DFT results

| crystal | space group | method | calculated least direct gap [eV] |
|---|---|---|---|
| Tl2ZrS3 | P21/m | DFT-HSE06 | 1.42 |